monoclinic I3InLiRb [P21/m, #11] was studied in r²SCAN+rVV10, where its main component V_zz of the EFG tensor at Rb equals 1.18 ×10²¹ V/m², its electric field gradient asymmetry η at the rubidium nucleus equals 0.79, its modulus of the rubidium nuclear quadrupole coupling e²Qq/h equals 3.79 MHz, its Rb NQR frequency ν_NQR (highest line) equals 2.09 MHz, its main component V_zz of the EFG tensor at Li equals -0.037 ×10²¹ V/m² and its electric field gradient asymmetry η at the lithium nucleus equals 0.85.